First-principles data

[r²SCAN+rVV10] pristine m-HfO2(-111) surface, band of the antisymmetric deformation of CH3 bonded to Si (mixed with the umbrella of CH3 bonded to N; 4 modes per cell) at the reacting site after the step SiMe2(NMe2)2 → SiMe2(NMe2)* + NMe2*, 1.3 nm² supercell (remark: the product may have lower forms): relative weight of the specified vibration in the band = 80 %
[DFT (r2SCAN)] Mo [Im-3m], (100) cleavage with Ta replacing Mo atoms at the fracture plane, Ta coverage 2.52 atoms nm⁻² or 1 per 4 primitive 1×1 cells, no net cell charge, cleavage through a 1.58 Å interlayer gap (remark: may be of another magnetic state; r2SCAN probably overstates the clean faces' magnetism): decohesion energy without relaxation at a separation of 2.2 Å beyond the equilibrium interplanar spacing = 6.447 J/m^2, unrelaxed cleavage energy at full separation = 7.634 J/m^2
[RPBE//rev-vdW-DF2] elementary step CHNH* → CH* + NH* over Al/Cu-terminated CuAl2(101) (θ phase): forward barrier E_a,fwd, referenced to the adsorbed reactant = 1.59 eV
[DFT (r2SCAN)] NiSi2 [Fm-3m], carbon trapped by the nickel vacancy, C adjacent to 4 Si, counting the cost of creating the vacancy, diamond as C source, pure Ni as sink for the removed atom (remark: not checked against measurements): heat of solution without zero-point correction = 4.39 eV
[rev-vdW-DF2//r²SCAN+rVV10] SiO2(101) (α-cristobalite) with a trimethylsilyl (TMS) coverage of 2.4 nm⁻², bound through O, and an OH coverage of 2.4 nm⁻², etch step (*O)Si(CH3)3 + HF(g) + H2O(g) → (*O)SiF(CH3)2 + CH4(g) + H2O(g) (HF replacing CH3, with H2O as the proton's relay), surface unit cell of 1.63 nm² (remark: r2SCAN+rVV10 missed its lab check on barriers; a higher saddle may lie on the way): activation energy from the adsorbed state = 2.45 eV, transition-state energy relative to the separated reactants = 1.07 eV, reverse barrier from the adsorbed products = 3.32 eV
[transition-state theory on RPBE with PBEsol's prefactor] one adsorbed zirconium atom at a step with a triangular microfacet (B type) on the (111) surface of platinum (remark: the same calculation in r2SCAN+rVV10 missed its lab check on barriers; the adatom is metastable, as it's lower once it enters or rearranges the surface; the program warned about an electronic state; the prefactor is assumed, and may be tenfold off; only a scale, as the barrier is under 3 kT): step-edge exchange rate per path for adatom descent at 25 °C = 4.6e+11 s⁻¹, step-edge exchange rate per path for adatom descent at 100 °C = 6.6e+11 s⁻¹, step-edge exchange rate per path for adatom descent at 250 °C = 9.9e+11 s⁻¹, step-edge exchange rate per path for adatom descent at 400 °C = 1.2e+12 s⁻¹
[rev-vdW-DF2] the reaction Hdmap* → dmap* + H* on Al-terminated NiAl(100), Hdmap: 1-dimethylamino-2-propanol, dmap: 1-dimethylamino-2-propoxide (remark: not checked against measurements): ΔE_r (each adsorbed species calculated separately) = -1.59 eV
[r²SCAN+rVV10 on rescaled PBEsol geometries] TiN (331) [Fm-3m], unreconstructed vicinal of Ti-terminated (111), edge termination lowest in energy in PBEsol at midpoint chemical potentials, minimum coordination 3 (on Ti), Δn_N = +0.67 per period relative to crystal and terraces (remark: not checked against measurements; run without spin, though a magnetic state lies lower): surface energy γ (chemical potentials midway between the pure elements' limits) = 3.56 J/m^2
[HISS] sinoite (Si2N2O), point defect Bi_Si, spin state with total moment 1 μB for defect charge -2 and 0 μB for defect charge -3, metastable form of the defect at charge -2 (remark: it has rearranged away from the named sites; one charge is never the lowest (negative U); the same atoms are lower as another defect; such values missed their lab check): ΔE_rel at q = -2, initial geometry q = -3 = 1.28 eV, ΔE_rel at q = -3, initial geometry q = -2 = 1.85 eV
[r²SCAN ΔSCF on r²SCAN+rVV10 geometries] AlN(10-10) (clean surface), Cl atom (bonded to Si, and to Al of the surface; one of 2 alike) of intact adsorbed Si2Cl6, coverage = 1.08/nm2 (remark: its lab check passed, but had no case like this; at best metastable, as a reacted form is lower): Cl 2p3/2 binding energy (referenced to the vacuum level of the adsorbate-free surface, calibrated to one measured line) = 206.26 eV
[DD-PBE0 on HSE06 geometries] 4H-SiC, Cl_C–Ti_Si, 4H polytype, charge 0, spin 1/2, on the quasi-cubic site of C and the quasi-cubic site of Si, about Cs symmetry, nucleus: Ti with 4 C at 1.96 to 2.39 Å, 1 Cl at 2.41 Å and 1 Si at 2.64 Å, part of the defect and with the most spin (remark: transition-metal guests' couplings missed their lab check; the ground state is unsure; the orbital term is left out, and may be large): ⁴⁷Ti anisotropic hyperfine coupling b (A∥ = a + 2b) = 11.4 MHz
[ωB97M-V/SMD//B3LYP-D4] the aqueous oxidation of the Ge-Si bond of GeH(SiH3)2-SiH3 (a cluster model of SiGe) by H2O2 with HF, 3 further explicit waters, etchant at 1 mol/L, its parts already together, an alternative to the lowest path found, one-step oxidation (remark: this method missed its lab check; ωB97M-V's barriers for Ge and SiGe are far above those from measured etch rates): ΔG‡ at 25 °C (maximum rise in G from the reactants or any prior minimum) = 130.9 kJ mol⁻¹
[DD-PBE0 on HSE06 geometries] beta-Si3N4 [P63/m], Bi on Si's site, charge -2, spin 1/2, about Cs symmetry, nucleus: Bi with 4 N at 2.17 to 2.55 Å, part of the defect and with the most spin: net spin within the atom's Voronoi cell = 0.492 electrons
[optB86b-vdW on r²SCAN geometries] CNTi2 [I41/amd], Au on the N site, atomically ordered alloy (remark: not checked against measurements): Au impurity formation energy, referenced to bulk Au and N2 = 7.39 eV
[PBEsol ΔSCF on HSE06 geometries] amorphous SiO2/amorphous InGaZnO4 heterostructure, In atom (bonded to 5 O at 1.96 to 2.47 Å; 5.2 Å from the defect's centre; 0.3 Å into the amorphous SiO2 from the interface) at an O vacancy with added N (charge +5; 0.9 Å into the amorphous InGaZnO4 from the interface) in a stack (remark: atoms' shifts narrowly missed their lab check; one small model of the interface; includes a wider rearrangement of the stack; an unsure alignment; atoms move off their sites; includes this model's interface dipole): indium 3d binding energy minus its average over the interior of the amorphous InGaZnO4 lacking the defect = 1.24 eV, initial-state component of the In 3d binding-energy shift, referenced to the average peak position inside the pristine a-InGaZnO4 = 1.05 eV, final-state contribution to the In 3d core-level shift relative to the mean line inside defect-free amorphous InGaZnO4 = 0.19 eV
[PBEsol on r²SCAN geometries] TiB2 [P6/mmm], In on Ti's site, rich limits set by the pure elements or spontaneous vacancies, ignoring other compounds (remark: not checked against measurements; may not be converged with the cell's size): heat of solution of bulk indium at the Ti-rich limit = 6.93 eV, heat of solution of bulk indium at the B-rich limit = 3.54 eV
[PBEsol on HSE06 geometries] A-type La2O3, point defect Cr_La, charge 0, spin 3/2, about Cs symmetry, nucleus: La with 7 O at 2.34 to 2.74 Å, 3.38 Å from the atom with the most spin, mean of 3 alike: net spin within the atom's Voronoi cell = 0.008 electrons
[r²SCAN+rVV10] pristine Ta(110), C atom (in C8H13Pt; bonded to 3 H and Pt) of reacted Pt(MeCp)Me3 (split into C8H13Pt (on Ta) and CH3 (on Ta)), coverage = 0.81/nm2 (remark: other products may be lower): C–H bond length = 1.09 Å, C–Pt bond length = 2.14 Å, height h above the top non-H atom of the adsorbate-free slab = 4.0 Å
[binary-encounter-Bethe (BEB) theory on Hartree-Fock orbitals with an ωB97M-V threshold] gaseous Si(GeH3)(OMe)3, name: (germyl)trimethoxysilane (remark: this method missed its lab check): maximum total ionisation cross section by electron impact = 19.0 Å²
[r²SCAN+rVV10] hydroxyl-terminated bixbyite In2O3(111) with 3.4 bridging OH groups per square nanometer, surface O atom (bonded to 2 In, and to Hf of the adsorbate; 0.8 Å below the adsorbate-free surface's top heavy atom) beside reacted HfCl4 (split into Cl3Hf (on In and O) and Cl (on In)), coverage = 0.56/nm2 (remark: other products may be lower): shortest O-In bond distance = 2.20 Å, d_max(O–In) = 2.23 Å, length of the O-Hf bond to the adsorbed species = 2.06 Å
[DFT (r2SCAN)] Ti at the Σ7 (321)[-111] symmetric tilt grain boundary in fcc Ir, 1.21 solute atoms per nm² (remark: this method missed its lab check; the solute's site lies off the boundary plane): solute segregation energy from its most stable site in bulk Ir to the most favourable segregation site (negative for exothermic segregation) = -0.03 eV
[rev-vdW-DF2//r²SCAN+rVV10] GaF3(01-12) with an extra GaF3 formula unit, reaction Ga* + 3 F* + HNMe2(g) → GaF2(NMe2)(g) + HF(g) at the added Ga atom (originally bonded to 6 F), surface unit cell of 2.01 nm² (remark: r2SCAN+rVV10 missed its lab check on which materials etch): ΔE_overall per atom removed = 2.34 eV
[DFT (r2SCAN)] an extra Be atom in organosilicate glass (SiCOH) with CH2 as a quarter of its bridges, charge 0, mean over cells' lowest sites (remark: the glass is a bond-switching model): Bader effective charge of Be, positive for electron loss = 1.71 e, total spin moment M_tot = 0.0 μ_B
[optB86b-vdW on r²SCAN geometries] W2C [P-31m], point defect Os_C, most stable of the symmetry-inequivalent sites, chemical-potential limits from the pure elements or the onset of spontaneous vacancies, other compounds neglected (remark: not checked against measurements): heat of solution of bulk osmium at the W-rich limit = 4.92 eV, heat of solution of bulk osmium at the C-rich limit = 5.08 eV